Q: What does a dielectric-dependent hybrid with spin–orbit coupling give for the β-Al0.25In0.25Ga1.5O3/β-Al0.5In0.25Ga1.25O3 heterojunction, (001) orientation, at the in-plane lattice constant of β-Al0.25In0.25Ga1.5O3 (remark: this method failed a lab check: barrier for holes)?
A: The barrier height for holes going from β-Al0.25In0.25Ga1.5O3 to β-Al0.5In0.25Ga1.25O3 is -0.0648 eV.

Q: What does r2SCAN+rVV10 give for the cubic ZrN(100)/rock-salt LiI(100) interface, lattice match 2 (remark: this method failed a lab check: work of separation)?
A: The work of separation per unit area is 0.411 J m-2.

Task: estimate the DFT (r2SCAN) result for Y2FeCo2 in Immm, no. 71.
Answer: average volume per atom 18.1 Å3/atom

Q: What does r2SCAN with hybrid band edges give for an a-LaNbO4 gate dielectric on 4H-SiC (remark: a learned potential made the glass)?
A: The valence band discontinuity (barrier for holes) is 2.35 eV.

Q: What does r2SCAN+rVV10 with HSE06 band edges give for the tetragonal Sr2ZnN2(001)/cubic Ge(100) interface?
A: The barrier height for holes going from Sr2ZnN2 to Ge is -1.78 eV and the barrier height for electrons going from Ge to Sr2ZnN2 is -0.827 eV.

Q: What does r2SCAN+rVV10 give for the cubic AcH2(110)/cubic GaAs(110) interface (remark: this method failed a lab check: work of separation)?
A: The work of separation per unit area is 1.75 J m-2.

Task: estimate the DFT (r2SCAN) result for Y4GeN3 in P63/mmc, no. 194.
Answer: ε_misfit on ZnO(0001) (best match with symmetry retained) 7.1 %, minimum coincidence cell area A_min on ZnO(0001) for misfit up to 2% 172 Å², lattice mismatch strain with ZnO(0001) for the best simple match that retains symmetry 7.3 % and ε_misfit on ZnO(0001) (best simple lattice match) 7.3 %

Task: estimate the r2SCAN+rVV10 with HSE06 band edges result for the tetragonal PbTiO3(210)/L-Mg2NF(001) interface.
Answer: barrier height for holes going from PbTiO3 to Mg2NF -0.709 eV and barrier height for electrons going from Mg2NF to PbTiO3 -1.52 eV